Simulation summary

At the N12 level, monoclinic Ba3SrAg4Se6 (Cm) shows an energy relative to the composition-weighted average of Ba2Ag2Se3 and Sr2Ag2Se3 in their C2/m forms of -6.838 meV atom⁻¹.